Computed values

Task: estimate the r²SCAN result for RaSi5PN9 [Cc].
Answer: shear modulus 116 GPa and Young's modulus 289 GPa

Task: estimate the r²SCAN result for Zr10Ni4Pt6In6Sb3Te [P1].
Answer: shear modulus 56 GPa and Young's modulus 147 GPa

Task: estimate the r²SCAN result for Ca2GaAl3O8 [Pm].
Answer: shear modulus 93 GPa and Young's modulus 234 GPa

Q: What does r²SCAN give for La2Bi4O9 [P1]?
A: The shear modulus is 11 GPa and the Young's modulus is 30 GPa.

Task: estimate the r²SCAN result for AlZrTe [P4/nmm].
Answer: shear modulus 47 GPa and Young's modulus 119 GPa

Q: What does r2SCAN+rVV10 give for LiAgCdSiS4 [I-4]?
A: The shear modulus is 18 GPa and the Young's modulus is 48 GPa.

Task: estimate the r²SCAN result for Gd2Pd2O7 [Imma].
Answer: shear modulus 91 GPa and Young's modulus 237 GPa

Q: What does r²SCAN give for Ti2CS2 [P-3m1]?
A: The shear modulus is 27 GPa and the Young's modulus is 69 GPa.

Q: What does r²SCAN give for BaThAs2 [P63/mmc]?
A: The shear modulus is 35 GPa and the Young's modulus is 88 GPa.

Q: What does r²SCAN give for Al8Mo11ReN24 [Pmm2]?
A: The shear modulus is 201 GPa and the Young's modulus is 488 GPa.

Task: estimate the r²SCAN result for Hg2CdZnS4 [Pmm2].
Answer: shear modulus 19 GPa and Young's modulus 51 GPa

Q: What does r²SCAN give for MgScTi2CN3 [P4/mmm]?
A: The shear modulus is 185 GPa and the Young's modulus is 439 GPa.

Task: estimate the r2SCAN+rVV10 result for Cs4In3AlTe8 [Cc].
Answer: shear modulus 7 GPa and Young's modulus 18 GPa

Task: estimate the r2SCAN+rVV10 result for Ba3SbBO3 [P63/mmc].
Answer: shear modulus 29 GPa and Young's modulus 73 GPa

Q: What does r²SCAN give for Fe2Pt [P4/mmm]?
A: The shear modulus is 43 GPa and the Young's modulus is 121 GPa.

Task: estimate the r²SCAN result for Fe6GaSb3 [P4/mmm].
Answer: shear modulus 23 GPa and Young's modulus 63 GPa